Computed values

Q: What does DFT-r2SCAN give for interstitial Ru in wurtzite BeO in P63mc?
A: The r_min(Ru–Be), charge state q = -1 is 1.86 angstrom, the r_min(Ru–Be), charge state q = -2 is 1.89 angstrom and the r_min(Ru–Be), charge state q = -4 is 1.90 angstrom.